DFT results

r2SCAN+rVV10 gives tetrakis(dimethylamido)hafnium adsorbed on a full inhibitor layer of isopropanol (bound by iPrOH → C3H7O* + ½ H2; 4.0 per nm²) on pristine W(110) (1.48 nm² cell) a closest approach of the molecule's Hf to any inhibitor H atom of 3.08 Å, a z(Hf, precursor) − z(top heavy atom, undisturbed layer) of 3.8 Å and a net Bader charge of the adsorbed molecule of 0.02 e.
r2SCAN+rVV10 predicts that HfCl4 adsorbed on a full inhibitor layer of butylphosphonic acid (bound by BuPO3H2 → PC4H10O3* + ½ H2; 5.9 per nm²) on pristine Mo(110) (1.54 nm² cell) has a closest approach of the molecule's Hf to any inhibitor H atom of 2.84 Å, a z(Hf, precursor) − z(top heavy atom, undisturbed layer) of 3.3 Å and a net Bader charge of the adsorbed molecule of -0.07 e.